formula  case  theory  remark  stable charge state at the VBM of GaAs [e]  most stable defect charge when the Fermi energy is at the bottom of the GaAs conduction band [e]
a Ga vacancy near the interface of HfO2 on GaAs(110)  5.0 Å into the GaAs from interface 2, the lower (110) face of GaAs against HfO2, at a site bonded to 4 As  HSE06  one site in one model; shallow levels aren't counted; the defect moves or rebonds away from this site  1  -3
Ga dangling bond (backed by two As and one O) with Si in place of the Ga near the interface of Al2O3 on Ga-terminated GaAs(001)  interface 2: GaAs(001)/Al2O3, lower GaAs face, cation termination, 0.5 Å into GaAs  HSE06  one site in one model; shallow levels aren't counted  1  0.00
interstitial H near the interface of pseudomorphic In0.5Ga0.5P on GaAs(001)  7.1 Å into the GaAs from interface 1, bonded to 1 As + 1 Ga at charge +1, bonded to 1 Ga at charge -1  TASK  one site in one model; shallow levels aren't counted  1  -1